First-principles data

* MgHfZr2 [Pmm2]: PBEsol (remark: doubtful) mean Fermi velocity 1.997 10⁵ m/s
* In₃GaO₆ [R3], under biaxial strain of +0.75% in the (0001) plane: RPBE (remark: doubtful) hole mass (harmonic mean over directions) 1.792 m_e